Computed values

compound; symmetry; case; functional; ionization potential [eV]
Hg3STe2(010); Cmc2_1, no. 36; 7.7 Å thick; TASK; 5.2
EuHBr; P4/nmm; (100) surface, 4.1 Å film; HSE06; 4.6